DFT results

optB88-vdW//rev-vdW-DF2 predicts that the elementary step Al(N(CH3)2)Cl2* → Cl* + Al(N(CH3)2)Cl* on the Al termination of Al3Ti(110) (remark: this method puts whole depositions too far uphill) has a reaction energy (each species adsorbed separately) of 0.25 eV.